Calculated properties

Mg3O2Se (space group Immm) by HSE06 hybrid DFT -> theoretical band gap 1.97 eV
SrPdP (space group P-6m2) by DFT-LDA -> theoretical band gap 0.00 eV